DFT results

Compound	Space group	Functional	Result
intermetallic Sc2MgRh	#71	r2SCAN	nearest-neighbour Sc–Rh distance 2.56 angstrom; nearest-neighbour Sc–Mg distance 3.08 angstrom
intermetallic ZrWAl	#74	r2SCAN	smallest tungsten–tungsten separation d_min 2.65 angstrom; smallest aluminum–aluminum separation d_min 2.67 angstrom; nearest-neighbour Zr–Al distance 3.10 angstrom
intermetallic La8IrAg2	#12	r2SCAN	nearest-neighbour La–Ir distance 2.75 angstrom; nearest-neighbour La–Ag distance 3.15 angstrom; smallest lanthanum–lanthanum separation d_min 3.44 angstrom
Zr3Ni6Ge5 (zirconium nickel germanide)	#59	r2SCAN	nearest-neighbour Ni–Ge distance 2.32 angstrom; nearest-neighbour Zr–Ge distance 2.83 angstrom; nearest-neighbour Zr–Ni distance 2.83 angstrom
C13H15NO4Zn	#2	r2SCAN+rVV10	nearest-neighbour H–O distance 1.01 angstrom; nearest-neighbour H–C distance 1.08 angstrom; nearest-neighbour C–O distance 1.25 angstrom; nearest-neighbour N–C distance 1.33 angstrom; smallest carbon–carbon separation d_min 1.37 angstrom; nearest-neighbour Zn–O distance 1.96 angstrom
intermetallic Hf6NiSn2	#189	r2SCAN	nearest-neighbour Hf–Ni distance 2.58 angstrom; nearest-neighbour Hf–Sn distance 2.98 angstrom
CeNpN2Te	#107	r2SCAN	nearest-neighbour Np–N distance 2.24 angstrom; nearest-neighbour Ce–N distance 2.30 angstrom; nearest-neighbour Ce–Te distance 3.48 angstrom
LuHPo	P-6m2	r2SCAN	nearest-neighbour Lu–H distance 2.30 angstrom; nearest-neighbour Lu–Po distance 3.14 angstrom
Am2O2I	#12	r2SCAN	nearest-neighbour Am–O distance 2.27 angstrom; nearest-neighbour Am–I distance 3.49 angstrom
Ca3CmTi4O12	#6	r2SCAN+U	nearest-neighbour Ti–O distance 1.95 angstrom; nearest-neighbour Ca–O distance 2.34 angstrom; minimum Cm–O interatomic distance 2.36 angstrom
Rb2GaF5 (rubidium gallium fluoride)	#123	r2SCAN	nearest-neighbour Ga–F distance 1.87 angstrom; nearest-neighbour Rb–F distance 2.95 angstrom
LiTl2VO4 (lithium thallium vanadium oxide)	#36	r2SCAN	nearest-neighbour V–O distance 1.71 angstrom; nearest-neighbour Li–O distance 1.89 angstrom; nearest-neighbour Tl–O distance 2.66 angstrom
intermetallic Ca5LaIn4	#123	r2SCAN	nearest-neighbour Ca–In distance 3.29 angstrom; smallest lanthanum–lanthanum separation d_min 3.77 angstrom
LaBeTiN3 (lanthanum beryllium titanium nitride)	#11	r2SCAN	nearest-neighbour Be–N distance 1.70 angstrom; nearest-neighbour Ti–N distance 2.03 angstrom; nearest-neighbour La–N distance 2.48 angstrom
MnNi7As2Te2	#139	r2SCAN	nearest-neighbour Ni–As distance 2.30 angstrom; nearest-neighbour Mn–Ni distance 2.53 angstrom; smallest nickel–nickel separation d_min 2.53 angstrom; nearest-neighbour Ni–Te distance 2.58 angstrom
MnCoRh2	P4/mmm	r2SCAN	nearest-neighbour Co–Rh distance 2.60 angstrom; nearest-neighbour Mn–Rh distance 2.60 angstrom
ordered PtSb0.5As0.5	#156	r2SCAN	nearest-neighbour Pt–As distance 2.44 angstrom; nearest-neighbour Pt–Sb distance 2.57 angstrom
intermetallic Mg3In3Ga2	#12	r2SCAN	nearest-neighbour Mg–Ga distance 2.99 angstrom; nearest-neighbour In–Ga distance 3.00 angstrom; nearest-neighbour Mg–In distance 3.16 angstrom
CrCo2Ni5	Pbam	r2SCAN	nearest-neighbour Co–Ni distance 2.45 angstrom; smallest nickel–nickel separation d_min 2.46 angstrom; nearest-neighbour Cr–Ni distance 2.48 angstrom
intermetallic Cu3Bi	#221	r2SCAN	nearest-neighbour Cu–Bi distance 2.81 angstrom; smallest copper–copper separation d_min 2.81 angstrom
intermetallic Ca2Ag2Sn	#15	r2SCAN	smallest silver–silver separation d_min 2.74 angstrom; nearest-neighbour Ag–Sn distance 2.87 angstrom; nearest-neighbour Ca–Ag distance 3.14 angstrom
C4H8N2O5	P21/c	r2SCAN+rVV10	nearest-neighbour H–O distance 0.97 angstrom; nearest-neighbour H–N distance 1.04 angstrom; nearest-neighbour C–H distance 1.09 angstrom; nearest-neighbour C–O distance 1.22 angstrom
Cu3Fe2(SeO3)6	#14	r2SCAN+U	nearest-neighbour Se–O distance 1.69 angstrom; nearest-neighbour Cu–O distance 1.94 angstrom; nearest-neighbour Fe–O distance 1.96 angstrom
Ir4Zn3Ga	I4/mmm	r2SCAN	nearest-neighbour Ir–Ga distance 2.60 angstrom; nearest-neighbour Ir–Zn distance 2.60 angstrom
intermetallic Mg5Ag6	#71	r2SCAN	nearest-neighbour Mg–Ag distance 2.71 angstrom; smallest silver–silver separation d_min 2.86 angstrom
intermetallic Ti3Zn4	#176	r2SCAN	nearest-neighbour Ti–Zn distance 2.72 angstrom
intermetallic Hf2ZnAl2	#12	r2SCAN	nearest-neighbour Zn–Al distance 2.44 angstrom; nearest-neighbour Hf–Al distance 2.81 angstrom
LaIr3Si2	Imma	r2SCAN	nearest-neighbour Ir–Si distance 2.43 angstrom; nearest-neighbour La–Ir distance 3.18 angstrom
intermetallic LaPt	#63	r2SCAN	nearest-neighbour La–Pt distance 3.05 angstrom
intermetallic Sc5Al3	#139	r2SCAN	nearest-neighbour Sc–Al distance 2.92 angstrom; smallest scandium–scandium separation d_min 3.10 angstrom
K2Na2ZnAs2 (potassium sodium zinc arsenide)	#166	r2SCAN+rVV10	nearest-neighbour Zn–As distance 2.27 angstrom; nearest-neighbour Na–As distance 3.15 angstrom; nearest-neighbour K–As distance 3.27 angstrom
C8H8Cl2N4Pd	#2	r2SCAN+rVV10	nearest-neighbour C–H distance 1.08 angstrom; smallest nitrogen–nitrogen separation d_min 1.32 angstrom; nearest-neighbour Pd–N distance 2.01 angstrom; nearest-neighbour Pd–Cl distance 2.31 angstrom